Calculated properties

In2GaAl3P6 (P31m) | GGA-PBEsol | vt (polycrystal) 3.362 km s⁻¹ | elastic-constant Debye temperature TD 398.7 K
BaCdOSe (P63mc, hexagonal), under biaxial strain of +0.75% in the (0001) plane | GGA-PBEsol | volume 24.8 Å³ per atom